With RPBE, we obtain for the Ni atom at the Cu/Ta2N coincidence interface with Cu(111) parallel to Ta-terminated trigonal Ta2N(0001) (one solute per 0.72 nm² of interface, lattice-matched at 13:9 surface cells with a 13.9° twist, mismatch strain of -1.2% and -1.2% taken up by Ta2N) (remark: the same calculation in r2SCAN missed its lab check; an idealized interface, with no sites tried inside the Ta2N; the conductor would break within itself first) a change in Griffith work of interfacial separation per solute atom (Rice-Wang, negative if embrittling), solute on the Ta2N fracture surface of -0.09 eV.

With r²SCAN, we obtain for B at the Σ11 (113)[1-10] symmetric tilt grain boundary in fcc Au (one solute atom per 0.71 nm²) (remark: only its sign was checked against measurements) a Rice-Wang change in work of separation per solute atom, solute left in its as-cleaved position (negative if embrittling) of -0.51 eV and a change in work of separation per area, solute retained at the site exposed by cleavage of -0.12 J/m^2.